Computed values

| Formula | Theory | Remark | Base-10 logarithm of the desorption rate constant in s⁻¹ at 200 °C | Base-10 logarithm of the desorption rate constant in s⁻¹ at 300 °C | Base-10 logarithm of the desorption rate constant in s⁻¹ at 400 °C |
|---|---|---|---|---|---|
| atomic I adsorbed on Mo/Si-terminated tetragonal MoSi2(110) | detailed balance with unit sticking on optB88-vdW//rev-vdW-DF2 | the same calculation in rev-vdW-DF2 missed its lab check on binding energies | -16.5 | -11.2 | -7.5 |